Simulation summary

HISS run on Ca4Au8SO15 (space group P1) finished: calculated largest energy gap near the Fermi level = 3.657 eV, calculated energy of the lowest unoccupied state relative to the highest occupied state = 3.657 eV
DD-r2SCANH run on Na2CdTiO4 (space group I-4), Pb substituting for Na (site 2 of 2), 25% Pb finished: calculated largest energy gap near the Fermi level = 2.744 eV, calculated energy of the lowest unoccupied state relative to the highest occupied state = 1.526 eV, total magnetization of the cell = 1 Bohr magnetons, largest local spin magnetic moment μ_spin = 0.151 Bohr magnetons